crystal & symmetry & theory & result \\
\hline
lanthanum cobalt platinum silicide (La$_2$Co$_7$PtSi$_2$) & C2/m & DFT-PBEsol & mean distance from Pt to its 8 nearest neighbours 2.628 Å; mean distance from Co to its 8 nearest neighbours 2.481 Å \\
vanadium nickel platinum silicide (V$_2$NiPt$_3$Si$_6$) & Fmm2 & DFT-r2SCAN & mean distance from Pt to its 8 nearest neighbours 2.497 Å \\